Calculated properties

Within r²SCAN-D4/SMD//B3LYP-D4 with 12 explicit outer waters, the binding of neutral C6H6O2 to [MoO2(C6H5O2)(OH)(H2O)] in water yielding [MoO2(C6H5O2)2] and 2 H2O (ligand, in any protonation state: catecholate) (remark: not checked against measurements, and ωB97M-V/SMD's mean absolute error on binding constants is 1.8 log units) is found to have a log10 of the equilibrium constant at 25 °C of -1.3.
Within r²SCAN-D4/SMD//B3LYP-D4 with 12 explicit outer waters, the aqueous equilibrium [NbO(OH)4(H2O)]⁻ + C6H6O2 ⇌ [NbO(C6H4O2)(OH)2(H2O)]⁻ + 2 H2O (ligand, in any protonation state: catecholate) (remark: not checked against measurements, and ωB97M-V/SMD's mean absolute error on binding constants is 1.8 log units) is found to have a log10 of the equilibrium constant at 25 °C of 8.2.
Within PBE0-D3(BJ)/SMD//B3LYP-D4 with no outer waters, the aqueous equilibrium [GeF3(OH)(H2O)2] + HF ⇌ [GeF4(H2O)2] + H2O (remark: not checked against measurements, and ωB97M-V/SMD's mean absolute error on binding constants is 8.1 log units) is found to have a log10 of the equilibrium constant at 25 °C of 6.2.
Within r²SCAN-D4/SMD//B3LYP-D4 with 12 explicit outer waters, the binding of neutral C3H6O3 to [WO2(OH)2(H2O)2] in water yielding [WO(C3H4O3)(OH)2(H2O)] and 2 H2O (ligand, in any protonation state: L-lactate) (remark: not checked against measurements, and ωB97M-V/SMD's mean absolute error on binding constants is 1.8 log units) is found to have a log10 of the equilibrium constant at 25 °C of 2.8.
ligand exchange between [SiO(OH)3]⁻ and C2H6O2 yielding [SiO(C2H5O2)(OH)2]⁻ and H2O in aqueous solution (ligand, in any protonation state: ethylene glycol) was studied in PBE0-D3(BJ)/SMD//B3LYP-D4 with 12 explicit outer waters (remark: not checked against measurements, and ωB97M-V/SMD's mean absolute error on binding constants is 1.8 log units), where its log10 of the equilibrium constant at 25 °C equals 0.4.
the substitution step from [WOF(OH)2(H2O)2] + HF to [WOF2(OH)(H2O)2] + H2O in water was studied in r²SCAN-D4/SMD//B3LYP-D4 with no outer waters (remark: not checked against measurements, and ωB97M-V/SMD's mean absolute error on binding constants is 8.1 log units), where its log10 of the equilibrium constant at 25 °C equals 5.7.
Within r²SCAN-D4/SMD//B3LYP-D4 with no outer waters, the substitution step from [Ta(H3SiO4)(OH)4(H2O)] + H4SiO4 to [Ta(H3SiO4)2(OH)3(H2O)] + H2O in water (ligand, in any protonation state: silicate) (remark: not checked against measurements, and ωB97M-V/SMD's mean absolute error on binding constants is 8.1 log units) is found to have a log10 of the equilibrium constant at 25 °C of 2.2.
the binding of neutral C6H8O7 to [MoO2(OH)2(H2O)] in water yielding [MoO2(C6H7O7)(OH)] and 2 H2O (ligand, in any protonation state: citrate) was studied in LC-ωPBE-D3(BJ)/SMD//B3LYP-D4 with no outer waters (remark: not checked against measurements, and ωB97M-V/SMD's mean absolute error on binding constants is 8.1 log units), where its log10 of the equilibrium constant at 25 °C equals 5.5.
Within LC-ωPBE-D3(BJ)/SMD//B3LYP-D4 with no outer waters, the exchange equilibrium [SiO2(OH)2]^2- + C6H6O2 <=> [SiO(C6H4O2)(OH)2]^2- + H2O in aqueous medium (ligand, in any protonation state: catecholate) (remark: not checked against measurements, and ωB97M-V/SMD's mean absolute error on binding constants is 8.1 log units) is found to have a log10 of the equilibrium constant at 25 °C of 7.9.
ligand exchange between [CrOF4(OH)]⁻ and HF yielding [CrOF5]⁻ and H2O in aqueous solution was studied in PBE0-D3(BJ)/SMD//B3LYP-D4 with 12 explicit outer waters (remark: not checked against measurements, and ωB97M-V/SMD's mean absolute error on binding constants is 1.8 log units; a relaxation didn't converge; a species often fell apart among outer waters), where its log10 of the equilibrium constant at 25 °C equals -5.2.
Within LC-ωPBE-D3(BJ)/SMD//B3LYP-D4 with no outer waters, the substitution step from [TaO(OH)3(H2O)2] + H3PO4 to [Ta(HPO4)(OH)3(H2O)2] + H2O in water (ligand, in any protonation state: phosphate) (remark: not checked against measurements, and ωB97M-V/SMD's mean absolute error on binding constants is 8.1 log units) is found to have a log10 of the equilibrium constant at 25 °C of 9.2.
Within LC-ωPBE-D3(BJ)/SMD//B3LYP-D4 with no outer waters, the binding of neutral C4H6O5 to [WO2(OH)2(H2O)2] in water yielding [WO(C4H4O5)(OH)2] and 3 H2O (ligand, in any protonation state: L-malate) (remark: not checked against measurements, and ωB97M-V/SMD's mean absolute error on binding constants is 8.1 log units) is found to have a log10 of the equilibrium constant at 25 °C of 7.6.
Within r²SCAN-D4/SMD//B3LYP-D4 with 12 explicit outer waters, the substitution step from [MoO2(H3SiO4)(OH)(H2O)2] + H4SiO4 to [MoO2(H3SiO4)2(H2O)2] + H2O in water (ligand, in any protonation state: silicate) (remark: not checked against measurements, and ωB97M-V/SMD's mean absolute error on binding constants is 1.8 log units) is found to have a log10 of the equilibrium constant at 25 °C of -0.6.
the substitution step from [TaO(OH)3(H2O)2] + CH2O2 to [Ta(CHO2)(OH)4(H2O)] + H2O in water (ligand, in any protonation state: formate) was studied in PBE0-D3(BJ)/SMD//B3LYP-D4 with 12 explicit outer waters (remark: not checked against measurements, and ωB97M-V/SMD's mean absolute error on binding constants is 1.8 log units), where its log10 of the equilibrium constant at 25 °C equals 4.2.
the substitution step from [As(OH)3] + C3H4O4 to [As(C3H3O4)(OH)2] + H2O in water (ligand, in any protonation state: malonate) was studied in ωB97M-V/SMD//B3LYP-D4 with 12 explicit outer waters plus a DLPNO-CCSD(T) correction found without them (remark: not checked against measurements, and ωB97M-V/SMD's mean absolute error on binding constants is 1.8 log units; a structure keeps a stray imaginary mode), where its log10 of the equilibrium constant at 25 °C equals -1.7.
Within r²SCAN-D4/SMD//B3LYP-D4 with 12 explicit outer waters, the aqueous equilibrium [Hf(OH)2(H2O)6]²⁺ + HSO4⁻ + H⁺ ⇌ [Hf(SO4)(H2O)7]²⁺ + H2O (ligand, in any protonation state: sulfate) (remark: not checked against measurements, and ωB97M-V/SMD's mean absolute error on binding constants is 1.8 log units) is found to have a log10 of the equilibrium constant at 25 °C of 6.6.
the aqueous equilibrium [WO(O2)2(OH)2]²⁻ + H2O2 ⇌ [WO(O2)3]²⁻ + 2 H2O (ligand, in any protonation state: peroxide) was studied in PBE0-D3(BJ)/SMD//B3LYP-D4 with 12 explicit outer waters (remark: not checked against measurements, and ωB97M-V/SMD's mean absolute error on binding constants is 1.8 log units), where its log10 of the equilibrium constant at 25 °C equals 5.7.
Within PBE0-D3(BJ)/SMD//B3LYP-D4 with 12 explicit outer waters, the aqueous equilibrium [Sn(HO2)(OH)3(H2O)2] + H2O2 ⇌ [Sn(HO2)2(OH)2(H2O)2] + H2O (ligand, in any protonation state: peroxide) (remark: not checked against measurements, and ωB97M-V/SMD's mean absolute error on binding constants is 1.8 log units) is found to have a log10 of the equilibrium constant at 25 °C of -1.2.
Within PBE0-D3(BJ)/SMD//B3LYP-D4 with no outer waters, the conversion of [Hf(OH)2(H2O)6]²⁺ to [Hf(HPO4)(H2O)6]²⁺ in water with uptake of one H3PO4 and loss of 2 H2O (ligand, in any protonation state: phosphate) (remark: not checked against measurements, and ωB97M-V/SMD's mean absolute error on binding constants is 8.1 log units) is found to have a log10 of the equilibrium constant at 25 °C of 8.9.
Within r²SCAN-D4/SMD//B3LYP-D4 with no outer waters, VO2(H2O)4+ + C2H5NO2 = VO(C2H5NO2)(OH)2(H2O)2+ + H2O (aqueous) (ligand, in any protonation state: glycinate) (remark: not checked against measurements, and ωB97M-V/SMD's mean absolute error on binding constants is 8.1 log units) is found to have a log10 of the equilibrium constant at 25 °C of 7.1.
Within LC-ωPBE-D3(BJ)/SMD//B3LYP-D4 with no outer waters, the aqueous equilibrium [Si(C6H4O2)(OH)3]⁻ + C6H6O2 ⇌ [Si(C6H4O2)2(OH)]⁻ + 2 H2O (ligand, in any protonation state: catecholate) (remark: not checked against measurements, and ωB97M-V/SMD's mean absolute error on binding constants is 8.1 log units) is found to have a log10 of the equilibrium constant at 25 °C of 5.4.
Within ωB97M-V/C-PCM//B3LYP-D4 with no outer waters, the aqueous equilibrium [TaO(OH)3(H2O)2] + NH2OH ⇌ [Ta(NH2O)(OH)4(H2O)] + H2O (ligand, in any protonation state: hydroxylamine) (remark: not checked against measurements, and ωB97M-V/SMD's mean absolute error on binding constants is 8.1 log units) is found to have a log10 of the equilibrium constant at 25 °C of 7.7.
the aqueous equilibrium [B(OH)3] + C3H4O4 ⇌ [B(C3H3O4)(OH)2(H2O)] (ligand, in any protonation state: malonate) was studied in ωB97M-V/SMD//B3LYP-D4 with 12 explicit outer waters (remark: not checked against measurements, and ωB97M-V/SMD's mean absolute error on binding constants is 1.8 log units), where its log10 of the equilibrium constant at 25 °C equals -3.2 and its standard Gibbs energy of reaction at 25 °C equals 18.0 kJ/mol.
Within PBE0-D3(BJ)/SMD//B3LYP-D4 with no outer waters, the substitution step from [MoO2(OH)2(H2O)] + C2H6O2 to [MoO2(C2H5O2)(OH)(H2O)] + H2O in water (ligand, in any protonation state: ethylene glycol) (remark: not checked against measurements, and ωB97M-V/SMD's mean absolute error on binding constants is 8.1 log units) is found to have a log10 of the equilibrium constant at 25 °C of 1.1.